Calculated properties

compound & space group & functional & remark & magnetization M [Bohr magnetons per atom] \\
\hline
PbBi2Se4 & R-3m & GGA-PBE & - & 0.00 \\
GaCl & Pnma & r2SCAN+rVV10 & - & 0.00 \\
Ba2BiF & R-3m & r²SCAN & - & 0.00 \\
SrEuMgWO6 & F-43m & r²SCAN & - & 0.70 \\
MnBrCl & Pmn21 & HSE & - & 0.00 \\
Ba2ScSbO6 & Fm-3m & r²SCAN & - & 0.00 \\
PaGe2Si & P4/mmm & r²SCAN & - & 0.00 \\
NaSc3O2N2 & R-3m & r²SCAN & - & 0.00 \\
Cr2RhPt5 & I4/mmm & GGA-PBE & - & 0.60 \\
K3MnH5 & I4/mcm & r²SCAN & - & 0.00 \\
SrPdCd2 & Cmcm & r²SCAN & - & 0.00 \\
K2AuI4 & P4/mmm & r2SCAN+rVV10 & - & 0.00 \\
K2Co2Te2Cl & Cmmm & r2SCAN+rVV10 & - & 0.00 \\
RbAuI3 & I4/mmm & r2SCAN+rVV10 & - & 0.00 \\
NaOsSn4 & I4/mcm & r²SCAN & - & 0.00 \\
RbMnH3 & Pm-3m & r2SCAN+rVV10 & - & 0.00 \\
GdSF & P4/nmm & r²SCAN & - & 2.33 \\
SmAg3In2 & R3m & r²SCAN & 4f moments left out & 0.00 \\
SrYbAuAs & F-43m & GGA-PBE & - & 0.00 \\
Zr3V2Ge3B & P63/mcm & r²SCAN & - & 0.00 \\
barium titanium sulfide & C2221 & r²SCAN & - & 0.00 \\
Y2BiO2 & I4/mmm & GGA-PBE & - & 0.00 \\
Ca2LaOsO6 & Pc & r²SCAN & - & 0.00 \\
VMnP4 & Cm & r²SCAN & - & 0.00 \\